Relaxed structures from a DFT study of a Ga vacancy near the interface of HfO2 on GaAs(110)

They can include metastable forms and reference structures, such as a clean host or a free molecule. Learned potentials proposed many of the starting structures, and made any amorphous part.

A periodic cell (As48Ga47H4Hf39O78, charge +3), relaxed in r2SCAN:
216
Lattice="11.3358 0 0 0 12.0234 0 -0.0142 0.5917 27.5038" pbc="T T T"
As 7.046 0.095 0.001
Ga 8.172 2.275 0.053
As 1.269 0.103 0.309
As 6.885 4.373 0.287
Ga 2.845 2.04 0.425
As 1.359 4.026 0.447
Ga 8.695 10.352 0.433
Ga 8.508 6.141 0.606
As 7.341 8.298 0.649
Ga 2.653 10.136 0.57
Ga 2.633 6.027 0.798
As 1.294 8.074 0.767
Ga 5.834 0.186 2.171
As 9.817 2.19 2.161
Ga 0.011 0.273 2.367
As 4.331 2.134 2.41
Ga 0.004 4.072 2.438
Ga 5.698 4.19 2.417
As 4.306 10.226 2.385
As 9.966 6.114 2.545
As 4.321 6.203 2.52
Ga 5.695 8.223 2.475
As 10.004 10.248 2.545
Ga 11.247 8.162 2.711
Ga 8.237 10.226 4.12
Ga 8.562 2.19 4.254
As 1.468 0.204 4.381
As 7.065 0.24 4.373
Ga 2.987 2.166 4.436
As 1.499 4.128 4.395
As 7.12 4.162 4.441
Ga 2.886 10.216 4.421
Ga 2.898 6.138 4.519
Ga 8.542 6.152 4.491
As 7.104 8.153 4.514
As 1.452 8.161 4.612
As 9.912 2.239 6.341
Ga 5.682 0.162 6.391
Ga 0.135 4.186 6.404
As 4.265 10.201 6.435
Ga 0.33 0.601 6.46
As 4.304 2.169 6.488
Ga 5.737 4.157 6.458
As 4.328 6.163 6.495
As 10.023 6.196 6.482
Ga 5.673 8.21 6.489
As 11.264 8.359 6.554
As 7.149 0.189 8.348
Ga 8.565 2.207 8.41
As 1.489 4.158 8.415
Ga 2.86 10.186 8.439
Ga 2.905 2.162 8.5
As 7.132 4.189 8.456
Ga 2.919 6.131 8.489
Ga 8.575 6.181 8.502
As 1.464 8.129 8.479
As 7.103 8.159 8.474
As 1.436 12.181 8.544
Ga 8.332 10.18 8.867
As 9.993 2.221 10.373
Ga 0.099 4.199 10.408
Ga 5.692 12.175 10.373
As 4.279 2.152 10.504
Ga 5.66 4.185 10.459
As 4.262 6.202 10.531
As 9.95 6.157 10.49
Ga 0.063 8.109 10.545
Ga 5.642 8.221 10.501
As 4.199 10.203 10.472
As 10.046 10.162 10.547
Ga 0.025 12.246 10.604
As 7.287 12.186 12.226
Ga 8.495 2.288 12.289
As 1.55 4.168 12.351
Ga 8.388 6.211 12.398
As 7.032 4.199 12.455
As 7.035 8.229 12.47
Ga 2.741 10.207 12.526
Ga 2.927 2.13 12.617
As 1.468 8.115 12.564
Ga 8.561 10.127 12.56
Ga 2.982 6.144 12.685
As 1.38 12.233 12.663
Ga 5.672 12.107 13.956
As 10.025 2.354 14.21
Ga 0.002 4.508 14.165
As 9.682 6.244 14.419
Ga 11.178 8.198 14.431
As 4.167 10.228 14.419
Ga 5.653 8.252 14.533
As 4.353 2.073 14.579
Ga 5.693 4.173 14.555
As 9.802 10.201 14.682
Ga 11.113 12.245 14.662
As 4.309 6.197 14.755
H 8.979 2.431 15.3
O 1.196 5.101 15.398
O 6.491 11.682 15.598
H 6.634 8.482 15.72
O 7.024 4.139 15.954
O 0.404 8.039 16.307
O 0.08 0.731 16.516
Hf 4.371 11.936 16.648
Hf 8.327 5.639 16.757
Hf 1.561 6.268 16.844
O 8.666 7.895 17.215
O 9.055 3.836 17.32
O 6.523 6.315 17.437
Hf 10.246 9.067 17.357
Hf 7.247 11.633 17.389
O 3.08 1.204 17.474
O 5.851 1.208 17.47
O 2.734 10.763 17.488
Hf 6.923 2.881 17.626
O 3.234 7.499 17.634
O 8.528 1.329 17.678
Hf 10.386 2.355 17.671
O 2.883 4.93 17.712
O 5.378 10.522 17.79
O 8.988 10.667 17.807
O 5.089 3.798 17.855
O 0.203 5.531 18.021
Hf 4.635 5.951 18.031
Hf 1.295 12.204 18.071
O 1.08 2.474 18.21
Hf 3.205 3.033 18.39
Hf 3.702 9.304 18.489
O 0.064 10.43 18.691
O 8.71 5.968 18.761
Hf 7.419 7.591 18.942
O 10.808 0.945 19.141
O 10.641 7.942 19.058
O 5.277 7.777 19.245
O 7.26 11.808 19.49
Hf 10.548 5.929 19.645
Hf 9.333 11.694 19.612
O 7.156 3.23 19.662
O 10.42 3.473 19.679
O 2.155 9.073 19.873
O 7.709 9.296 19.891
O 1.93 0.682 19.996
O 4.337 2.15 20.047
O 4.906 5.241 19.992
O 2.247 3.761 20.058
O 4.196 10.386 20.229
Hf 0.168 9.16 20.385
Hf 0.721 2.415 20.451
Hf 6.277 10.495 20.642
O 7.249 6.835 20.835
Hf 8.776 3.397 20.934
O 8.937 1.258 20.984
Hf 5.526 3.46 20.966
O 0.671 6.392 21.044
O 10.137 10.608 21.101
Hf 3.493 0.59 21.248
O 9.412 5.287 21.234
Hf 5.257 6.812 21.268
O 3.287 7.076 21.466
Hf 2.271 5.169 21.561
O 5.432 12.119 21.614
O 10.045 8.04 21.691
Hf 3.125 9.173 21.748
O 5.293 8.84 21.886
O 0.167 1.284 22.103
O 0.898 3.7 22.131
O 7.215 4.343 22.118
O 4.105 4.278 22.252
O 1.141 8.929 22.251
O 7.532 10.853 22.348
O 2.894 1.864 22.604
Hf 8.185 6.265 22.576
O 3.069 11.065 22.592
O 5.936 2.322 22.72
Hf 9.195 9.581 22.74
Hf 9.666 0.904 22.874
O 9.32 2.998 22.868
Hf 0.204 7.249 23.058
O 5.869 6.512 23.19
O 7.751 8.265 23.347
O 1.777 5.897 23.388
Hf 6.266 12.272 23.407
O 9.999 6.054 23.621
Hf 0.953 2.416 23.756
O 10.039 11.142 23.81
Hf 5.821 8.663 23.915
O 3.54 8.818 23.948
Hf 4.221 3.044 23.965
Hf 7.574 3.185 23.988
O 7.91 1.141 24.065
O 10.251 8.599 24.194
O 5.543 10.609 24.325
O 4.601 0.964 24.508
O 7.812 5.32 24.481
O 10.718 1.451 24.632
Hf 3.431 11.393 24.571
O 1.723 12.432 24.695
O 3.998 5.057 24.782
O 2.43 3.211 24.866
O 0.187 4.223 24.916
O 5.913 3.544 25.031
Hf 5.811 5.698 25.171
O 0.889 7.274 25.191
Hf 2.031 5.255 25.282
Hf 9.81 5.081 25.365
O 0.964 9.86 25.372
Hf 11.301 11.669 25.386
O 5.691 7.635 25.573
Hf 2.572 8.536 25.653
O 8.805 3.366 25.797
Hf 10.743 8.561 26.077
O 3.42 10.305 26.337
O 3.117 6.776 26.449
O 9.744 6.764 26.581
O 10.009 10.423 26.617
H 3.92 2.587 26.815
H 6.415 8.832 26.964

A periodic cell (As48Ga47H4Hf39O78, charge +2, net moment 1 μB), relaxed in r2SCAN:
216
Lattice="11.3358 0 0 0 12.0234 0 -0.0142 0.5917 27.5038" pbc="T T T"
Ga 8.179 2.276 0.086
As 1.254 0.117 0.3
As 6.874 4.377 0.289
Ga 2.839 2.052 0.434
As 1.33 4.034 0.441
Ga 8.67 10.376 0.444
Ga 8.482 6.163 0.604
As 7.319 8.319 0.643
Ga 2.645 10.155 0.57
As 1.291 8.081 0.749
Ga 2.617 6.026 0.806
Ga 5.842 0.189 2.192
As 9.803 2.185 2.186
Ga 0.009 0.247 2.377
As 4.314 2.129 2.418
Ga 11.31 4.08 2.444
Ga 5.663 4.192 2.419
As 4.295 10.241 2.379
As 9.942 6.129 2.534
As 4.302 6.218 2.524
Ga 5.683 8.241 2.485
As 9.946 10.271 2.52
Ga 11.191 8.206 2.664
As 7.102 0.179 4.341
Ga 8.526 2.174 4.293
As 1.438 0.236 4.403
Ga 2.943 2.173 4.432
As 1.472 4.152 4.398
As 7.086 4.168 4.437
Ga 8.487 10.208 4.443
Ga 2.84 10.26 4.392
Ga 2.853 6.182 4.512
Ga 8.467 6.181 4.452
As 7.089 8.201 4.481
As 1.403 8.206 4.553
As 9.94 2.191 6.334
Ga 0.052 0.195 6.415
Ga 5.732 0.202 6.357
Ga 0.078 4.174 6.393
As 9.969 6.219 6.423
As 4.294 10.203 6.38
As 9.966 10.17 6.434
As 4.296 2.18 6.467
Ga 5.687 4.194 6.455
As 4.244 6.212 6.531
Ga 5.694 8.181 6.476
As 0.151 8.197 6.702
Ga 8.546 2.186 8.352
As 1.486 4.22 8.387
As 7.128 4.196 8.434
Ga 8.54 6.212 8.446
Ga 3.097 10.529 8.44
As 7.16 12.176 8.35
As 1.401 0.208 8.487
Ga 2.898 2.197 8.468
As 7.115 8.206 8.466
Ga 8.578 10.163 8.478
Ga 2.839 6.262 8.561
As 10.002 2.188 10.33
Ga 5.734 12.2 10.345
Ga 0.12 4.156 10.382
Ga 5.665 4.186 10.428
As 9.957 6.116 10.438
As 4.28 2.157 10.479
As 4.282 6.223 10.547
Ga 5.695 8.216 10.461
As 4.238 10.201 10.515
As 10.063 10.151 10.462
Ga 0.07 12.216 10.585
Ga 11.281 8.089 10.786
As 7.33 12.174 12.205
Ga 8.533 2.279 12.257
As 1.559 4.166 12.346
As 7.051 4.185 12.43
Ga 8.401 6.205 12.381
As 7.066 8.231 12.451
Ga 8.62 10.108 12.503
Ga 2.745 10.236 12.538
Ga 2.954 2.135 12.595
As 1.518 8.11 12.621
Ga 3.024 6.117 12.691
As 1.389 12.251 12.67
Ga 5.717 12.092 13.94
As 10.037 2.356 14.207
Ga 0.02 4.507 14.164
As 9.69 6.237 14.414
As 4.202 10.22 14.41
Ga 5.726 4.163 14.54
Ga 5.69 8.239 14.516
Ga 11.18 8.195 14.457
As 4.393 2.056 14.555
As 9.807 10.2 14.672
Ga 11.12 12.245 14.662
As 4.346 6.183 14.766
H 8.979 2.435 15.286
O 1.209 5.114 15.399
O 6.516 11.684 15.595
H 6.662 8.476 15.71
O 7.041 4.133 15.953
O 0.408 8.037 16.327
O 0.082 0.73 16.52
Hf 4.377 11.941 16.636
Hf 8.337 5.638 16.757
Hf 1.563 6.267 16.857
O 8.67 7.895 17.218
O 9.064 3.836 17.323
O 6.531 6.309 17.434
Hf 10.246 9.071 17.362
Hf 7.247 11.63 17.393
O 3.083 1.208 17.462
O 5.856 1.207 17.467
O 2.74 10.765 17.481
Hf 6.928 2.881 17.627
O 3.235 7.499 17.631
O 8.532 1.329 17.687
Hf 10.391 2.355 17.675
O 2.885 4.931 17.723
O 5.092 3.796 17.845
O 5.38 10.523 17.776
O 8.991 10.671 17.81
O 0.199 5.526 18.025
Hf 4.64 5.951 18.024
Hf 1.3 12.203 18.07
O 1.085 2.475 18.21
Hf 3.211 3.031 18.395
Hf 3.707 9.306 18.486
O 0.071 10.43 18.689
O 8.712 5.966 18.762
Hf 7.418 7.587 18.945
O 10.813 0.944 19.144
O 10.642 7.942 19.061
O 5.278 7.773 19.237
O 7.257 11.805 19.494
Hf 9.332 11.7 19.616
O 7.159 3.231 19.662
O 10.422 3.472 19.683
Hf 10.548 5.931 19.651
O 2.158 9.077 19.869
O 7.708 9.294 19.887
O 1.938 0.683 19.991
O 4.345 2.15 20.043
O 4.92 5.238 19.985
O 2.252 3.758 20.062
O 4.207 10.38 20.223
Hf 0.17 9.16 20.388
Hf 0.725 2.415 20.455
Hf 6.282 10.491 20.654
O 7.249 6.836 20.837
Hf 8.777 3.399 20.94
O 8.935 1.258 20.983
Hf 5.531 3.459 20.973
O 0.673 6.394 21.042
O 10.137 10.608 21.099
Hf 3.496 0.594 21.25
O 9.411 5.29 21.237
Hf 5.257 6.8 21.274
O 3.288 7.073 21.458
Hf 2.266 5.17 21.566
O 5.432 12.116 21.619
O 10.048 8.042 21.691
Hf 3.128 9.171 21.748
O 5.294 8.833 21.885
O 0.164 1.284 22.101
O 0.889 3.703 22.127
O 7.217 4.343 22.122
O 4.11 4.288 22.249
O 1.144 8.925 22.246
O 7.535 10.856 22.35
O 2.892 1.874 22.591
Hf 8.181 6.267 22.586
O 3.063 11.065 22.582
O 5.933 2.322 22.719
Hf 9.196 9.58 22.746
Hf 9.664 0.901 22.877
O 9.319 2.997 22.868
Hf 0.202 7.251 23.069
O 5.871 6.509 23.192
O 7.747 8.268 23.349
O 1.776 5.896 23.39
Hf 6.26 12.275 23.416
O 9.995 6.055 23.624
Hf 0.943 2.422 23.759
O 10.036 11.144 23.808
Hf 5.811 8.658 23.919
O 3.534 8.819 23.946
Hf 4.219 3.047 23.966
Hf 7.584 3.187 24.007
O 7.909 1.141 24.064
O 10.255 8.601 24.191
O 5.537 10.607 24.319
O 4.589 0.963 24.5
O 7.81 5.325 24.488
O 10.71 1.453 24.629
Hf 3.417 11.392 24.569
O 1.717 12.442 24.68
O 3.998 5.054 24.787
O 2.425 3.216 24.854
O 0.181 4.225 24.909
O 5.912 3.54 25.027
Hf 5.809 5.692 25.191
O 0.885 7.277 25.185
Hf 2.028 5.256 25.292
Hf 9.81 5.088 25.379
O 0.961 9.871 25.357
Hf 11.299 11.673 25.398
O 5.678 7.63 25.572
Hf 2.563 8.538 25.663
O 8.804 3.374 25.8
Hf 10.734 8.575 26.087
O 3.416 10.312 26.329
O 3.111 6.774 26.446
O 9.732 6.783 26.573
O 9.999 10.431 26.605
H 3.898 2.623 26.804
H 6.393 8.863 26.959
As 7.008 0.707 27.491

A periodic cell (As48Ga47H4Hf39O78, charge +1), relaxed in r2SCAN:
216
Lattice="11.3358 0 0 0 12.0234 0 -0.0142 0.5917 27.5038" pbc="T T T"
As 7.051 0.102 0
Ga 8.2 2.269 0.109
As 1.27 0.104 0.311
As 6.92 4.388 0.316
Ga 2.835 2.059 0.458
As 1.323 4.049 0.468
Ga 8.692 10.363 0.486
Ga 2.658 10.139 0.595
As 7.376 8.284 0.692
Ga 2.624 6.035 0.816
Ga 8.55 6.136 0.788
As 1.272 8.072 0.771
Ga 5.872 0.163 2.207
As 9.819 2.175 2.187
Ga 0.012 0.226 2.384
As 4.342 2.118 2.419
Ga 5.689 4.193 2.437
As 4.342 10.214 2.381
Ga 11.272 4.115 2.467
As 4.322 6.214 2.523
Ga 5.754 8.209 2.541
As 9.971 10.239 2.559
Ga 11.214 8.157 2.741
As 9.893 6.114 2.869
Ga 8.502 2.158 4.268
As 7.117 0.142 4.363
As 1.441 0.232 4.397
Ga 2.965 2.136 4.426
As 1.512 4.162 4.364
Ga 2.913 10.3 4.399
As 7.096 4.149 4.455
Ga 2.892 6.207 4.528
Ga 8.52 10.172 4.501
As 7.156 8.145 4.551
As 1.494 8.263 4.576
Ga 8.512 6.093 5.096
As 9.9 2.14 6.329
Ga 0.098 0.189 6.448
Ga 5.727 0.18 6.37
Ga 0.28 3.818 6.376
Ga 5.676 4.106 6.437
As 4.269 10.248 6.419
As 4.264 2.137 6.474
As 4.337 6.186 6.479
As 11.322 8.058 6.526
Ga 5.678 8.261 6.466
As 10.025 10.189 6.492
Ga 8.516 6.147 7.901
As 7.155 12.164 8.35
Ga 8.512 2.185 8.38
As 1.476 4.223 8.402
As 7.095 4.173 8.41
Ga 2.903 6.226 8.443
As 7.129 8.171 8.414
Ga 2.887 10.299 8.429
As 1.412 0.216 8.511
Ga 2.873 2.165 8.479
As 1.499 8.265 8.469
Ga 8.566 10.147 8.508
As 9.873 6.185 10.138
As 9.98 2.21 10.334
Ga 5.705 12.186 10.333
Ga 0.018 4.238 10.351
Ga 5.643 4.202 10.414
Ga 5.683 8.226 10.415
As 4.269 2.164 10.471
As 4.257 6.228 10.491
Ga 0.016 8.117 10.469
As 4.227 10.215 10.45
As 10.004 10.162 10.506
Ga 0.017 12.215 10.563
Ga 8.49 2.292 12.247
Ga 8.409 6.229 12.194
As 7.279 12.194 12.212
As 1.509 4.191 12.295
As 7.038 4.221 12.403
As 7.036 8.23 12.417
As 1.433 8.114 12.512
Ga 8.569 10.13 12.494
Ga 2.738 10.204 12.478
Ga 2.907 2.149 12.564
Ga 2.961 6.159 12.626
As 1.376 12.237 12.636
Ga 5.658 12.112 13.929
Ga 11.315 4.513 14.124
As 10.018 2.349 14.187
As 9.643 6.245 14.308
Ga 11.155 8.189 14.389
As 4.156 10.222 14.395
As 4.338 2.087 14.548
Ga 5.694 4.185 14.504
Ga 5.652 8.238 14.479
Ga 11.117 12.237 14.628
As 4.282 6.196 14.722
As 9.79 10.198 14.668
H 8.973 2.415 15.28
O 1.139 5.072 15.41
O 6.463 11.693 15.595
H 6.625 8.457 15.679
O 7.013 4.148 15.94
O 0.379 8.018 16.292
O 0.073 0.735 16.509
Hf 4.363 11.94 16.619
Hf 8.32 5.644 16.713
Hf 1.555 6.264 16.816
O 8.658 7.891 17.196
O 9.066 3.849 17.285
Hf 10.232 9.07 17.33
O 6.52 6.31 17.427
Hf 7.232 11.64 17.381
O 3.076 1.207 17.467
O 5.846 1.219 17.464
O 2.723 10.765 17.479
Hf 10.38 2.353 17.644
Hf 6.914 2.893 17.613
O 3.229 7.503 17.627
O 8.52 1.338 17.672
O 2.882 4.93 17.7
O 5.364 10.53 17.776
O 8.973 10.67 17.802
O 5.084 3.801 17.852
O 0.227 5.549 18.041
Hf 4.629 5.956 18.021
Hf 1.287 12.208 18.06
O 1.073 2.48 18.205
Hf 3.198 3.037 18.386
Hf 3.695 9.31 18.479
O 8.707 5.96 18.737
O 0.051 10.432 18.686
Hf 7.415 7.578 18.934
O 10.8 0.95 19.129
O 10.613 7.948 19.058
O 5.272 7.769 19.236
O 7.252 11.804 19.486
Hf 10.537 5.935 19.639
Hf 9.329 11.694 19.604
O 7.15 3.236 19.658
O 10.408 3.478 19.672
O 2.143 9.08 19.868
O 7.689 9.288 19.877
O 1.924 0.688 19.989
O 4.332 2.156 20.046
O 4.907 5.242 19.986
O 2.239 3.765 20.056
O 4.197 10.375 20.222
Hf 0.709 2.421 20.442
Hf 0.153 9.156 20.381
Hf 6.274 10.493 20.646
O 7.244 6.832 20.834
Hf 8.769 3.4 20.935
O 8.93 1.257 20.976
Hf 5.521 3.462 20.971
O 0.657 6.398 21.048
O 10.122 10.604 21.098
Hf 3.482 0.598 21.249
O 9.404 5.292 21.237
Hf 5.252 6.805 21.273
O 3.279 7.075 21.459
Hf 2.251 5.175 21.567
O 5.42 12.118 21.613
O 10.031 8.04 21.706
Hf 3.114 9.171 21.746
O 5.283 8.835 21.886
O 0.156 1.286 22.094
O 0.877 3.705 22.124
O 7.213 4.346 22.128
O 1.129 8.925 22.247
O 4.098 4.289 22.251
O 7.526 10.857 22.346
O 2.883 1.876 22.593
Hf 8.178 6.267 22.588
O 3.056 11.066 22.582
O 5.923 2.326 22.719
Hf 9.187 9.579 22.758
Hf 9.658 0.898 22.87
O 9.313 2.992 22.861
Hf 0.189 7.253 23.081
O 5.86 6.51 23.197
O 1.766 5.897 23.395
O 7.733 8.27 23.352
Hf 6.25 12.28 23.409
O 9.985 6.056 23.645
Hf 0.933 2.422 23.755
O 10.03 11.144 23.811
Hf 5.797 8.658 23.922
Hf 4.215 3.052 23.969
Hf 7.59 3.191 24.015
O 3.521 8.822 23.952
O 7.902 1.143 24.058
O 10.235 8.598 24.216
O 5.529 10.61 24.314
O 4.581 0.964 24.501
O 7.804 5.334 24.498
O 10.705 1.45 24.626
Hf 3.412 11.388 24.572
O 1.711 12.436 24.678
O 2.413 3.22 24.847
O 3.996 5.052 24.8
O 0.167 4.233 24.928
O 5.913 3.542 25.03
Hf 5.81 5.695 25.205
O 0.872 7.274 25.195
Hf 2.019 5.256 25.303
Hf 9.801 5.104 25.415
O 0.95 9.866 25.366
Hf 11.294 11.668 25.404
O 5.675 7.635 25.579
Hf 2.55 8.538 25.673
O 8.806 3.379 25.802
Hf 10.722 8.566 26.116
O 3.407 10.307 26.333
O 3.105 6.774 26.448
O 10.004 10.431 26.619
O 9.761 6.767 26.67
H 3.873 2.66 26.807
H 6.474 8.745 26.993

A periodic cell (As48Ga47H4Hf39O78, net moment 1 μB), relaxed in r2SCAN:
216
Lattice="11.3358 0 0 0 12.0234 0 -0.0142 0.5917 27.5038" pbc="T T T"
As 7.061 0.104 0.003
Ga 8.222 2.265 0.141
As 1.273 0.102 0.316
As 6.932 4.385 0.32
Ga 2.85 2.059 0.461
As 1.328 4.045 0.455
Ga 8.696 10.363 0.5
Ga 2.664 10.136 0.605
As 7.381 8.284 0.703
Ga 2.636 6.025 0.821
Ga 8.557 6.135 0.803
As 1.28 8.065 0.769
Ga 5.868 0.163 2.21
As 9.826 2.187 2.209
Ga 0.009 0.232 2.394
As 4.348 2.119 2.426
As 4.341 10.207 2.392
Ga 11.314 4.118 2.491
Ga 5.703 4.193 2.453
As 4.329 6.212 2.529
Ga 5.766 8.204 2.568
As 9.972 10.239 2.569
Ga 11.211 8.153 2.747
As 9.902 6.104 2.872
Ga 8.509 2.136 4.313
As 7.11 0.13 4.359
As 1.439 0.239 4.402
Ga 2.943 2.164 4.431
As 1.483 4.143 4.417
Ga 2.892 10.296 4.407
As 7.115 4.142 4.471
Ga 2.867 6.165 4.518
Ga 8.511 10.16 4.518
As 7.184 8.109 4.569
As 1.488 8.246 4.583
Ga 8.588 6.039 5.173
As 9.933 2.185 6.324
Ga 11.247 4.297 6.312
Ga 0.073 0.235 6.443
Ga 5.713 0.181 6.366
Ga 5.664 4.114 6.434
As 4.263 10.242 6.417
As 4.255 2.14 6.471
As 4.314 6.184 6.481
As 11.296 8.036 6.525
Ga 5.669 8.248 6.459
As 10.031 10.204 6.491
Ga 8.482 6.165 7.933
Ga 8.518 2.181 8.331
As 1.408 4.223 8.302
As 7.143 12.17 8.348
As 7.087 4.168 8.41
Ga 2.86 6.182 8.445
As 7.1 8.194 8.426
Ga 2.863 10.298 8.418
As 1.406 0.226 8.498
Ga 2.827 2.211 8.453
As 1.489 8.252 8.46
Ga 8.557 10.157 8.492
As 9.871 6.184 10.143
As 9.973 2.225 10.312
Ga 0.045 4.243 10.302
Ga 5.683 12.197 10.319
Ga 5.632 4.201 10.407
Ga 5.657 8.238 10.418
As 4.202 10.223 10.447
As 4.245 2.173 10.453
As 4.245 6.228 10.484
Ga 0.007 8.124 10.456
As 9.995 10.171 10.5
Ga 0.007 12.229 10.543
Ga 8.489 2.293 12.225
Ga 8.402 6.23 12.187
As 7.268 12.198 12.201
As 1.498 4.193 12.285
As 7.032 4.22 12.4
As 7.025 8.232 12.418
As 1.426 8.116 12.508
Ga 8.56 10.133 12.485
Ga 2.724 10.211 12.472
Ga 2.904 2.155 12.553
Ga 2.955 6.157 12.614
As 1.365 12.245 12.628
Ga 5.656 12.116 13.924
Ga 11.309 4.509 14.115
As 10.007 2.345 14.182
As 9.636 6.245 14.308
Ga 11.152 8.188 14.383
As 4.148 10.228 14.392
As 4.332 2.088 14.549
Ga 5.692 4.184 14.499
Ga 5.645 8.241 14.48
Ga 11.117 12.237 14.618
As 4.274 6.195 14.724
As 9.788 10.198 14.67
H 8.955 2.406 15.27
O 1.124 5.056 15.418
O 6.464 11.694 15.594
H 6.606 8.461 15.69
O 7.015 4.147 15.943
O 0.382 8.01 16.293
O 0.076 0.735 16.51
Hf 4.367 11.939 16.612
Hf 8.324 5.638 16.709
Hf 1.56 6.258 16.809
O 8.661 7.892 17.198
O 9.073 3.845 17.283
Hf 10.236 9.069 17.324
O 6.526 6.308 17.428
Hf 7.234 11.636 17.378
O 3.081 1.203 17.47
O 5.853 1.217 17.464
O 2.726 10.763 17.48
Hf 10.386 2.348 17.638
Hf 6.92 2.89 17.614
O 3.233 7.502 17.63
O 8.525 1.334 17.676
O 2.888 4.926 17.698
O 5.368 10.528 17.772
O 8.975 10.668 17.805
O 5.091 3.798 17.855
Hf 4.634 5.955 18.019
O 0.242 5.55 18.051
Hf 1.292 12.206 18.059
O 1.079 2.478 18.206
Hf 3.206 3.034 18.386
Hf 3.701 9.309 18.479
O 8.715 5.956 18.734
O 0.056 10.43 18.683
Hf 7.421 7.573 18.933
O 10.805 0.947 19.13
O 10.615 7.947 19.059
O 5.278 7.767 19.236
O 7.254 11.8 19.487
Hf 10.543 5.935 19.641
Hf 9.331 11.694 19.603
O 7.156 3.234 19.66
O 10.413 3.476 19.674
O 2.148 9.08 19.869
O 7.693 9.284 19.878
O 1.93 0.685 19.989
O 4.34 2.154 20.047
O 4.915 5.24 19.986
O 2.247 3.762 20.057
O 4.206 10.37 20.222
Hf 0.715 2.42 20.441
Hf 0.158 9.155 20.381
Hf 6.281 10.488 20.65
O 7.25 6.828 20.835
Hf 8.775 3.398 20.938
O 8.934 1.254 20.976
Hf 5.528 3.46 20.976
O 0.663 6.397 21.048
O 10.127 10.603 21.097
Hf 3.488 0.597 21.25
O 9.41 5.291 21.238
Hf 5.259 6.8 21.276
O 3.286 7.072 21.458
Hf 2.256 5.174 21.569
O 5.424 12.112 21.616
O 10.039 8.04 21.707
Hf 3.121 9.168 21.748
O 5.289 8.83 21.888
O 0.162 1.284 22.092
O 0.88 3.703 22.121
O 7.221 4.342 22.132
O 1.135 8.922 22.245
O 4.105 4.289 22.252
O 7.534 10.856 22.346
O 2.888 1.876 22.59
Hf 8.183 6.264 22.592
O 3.06 11.063 22.579
O 5.927 2.322 22.717
Hf 9.195 9.576 22.762
Hf 9.665 0.892 22.87
O 9.322 2.987 22.861
Hf 0.196 7.251 23.087
O 5.868 6.506 23.198
O 1.773 5.894 23.395
O 7.738 8.269 23.353
Hf 6.255 12.278 23.412
O 9.99 6.054 23.646
Hf 0.935 2.423 23.756
O 10.036 11.141 23.812
Hf 5.799 8.652 23.926
Hf 4.223 3.05 23.972
Hf 7.607 3.187 24.029
O 3.527 8.82 23.954
O 7.909 1.138 24.056
O 10.244 8.597 24.217
O 5.535 10.606 24.311
O 4.585 0.959 24.499
O 7.812 5.334 24.502
O 10.71 1.447 24.625
Hf 3.413 11.383 24.574
O 1.717 12.438 24.674
O 2.419 3.22 24.84
O 4.007 5.046 24.806
O 0.172 4.231 24.921
O 5.923 3.536 25.029
Hf 5.822 5.688 25.22
O 0.88 7.274 25.192
Hf 2.028 5.253 25.31
Hf 9.811 5.104 25.423
O 0.958 9.869 25.361
Hf 11.304 11.668 25.414
O 5.684 7.629 25.581
Hf 2.553 8.538 25.683
O 8.817 3.378 25.802
Hf 10.727 8.567 26.125
O 3.416 10.309 26.332
O 3.115 6.773 26.442
O 10.013 10.43 26.62
O 9.769 6.771 26.667
H 3.875 2.646 26.794
H 6.48 8.752 27.004
